First-principles data

AM05 run on NbP2 (C2/m) finished: atomic volume = 15 Å3/atom
r2SCAN0 run on trigonal CaBePH (P3m1) finished: calculated electronic band gap = 2.7 eV